PBEsol on r2SCAN geometries run on rearranged form of amorphous Si3N4 with F and NH, one impact of a neutral 5 eV H atom, incident along the normal, aimed at a point 0.1 Å from the highest Si atom, on a line that passes 0.69 Å from F 0.6 Å above the top and 0.10 Å from Si 0.8 Å below the top, slab at 0 K, at the moment of the greatest force on the projectile (remark: not checked against measurements; one trajectory, not a mean; a learned potential made the glass) finished: potential energy change ΔE_pot from the resting slab and far-off projectile = 3.44 eV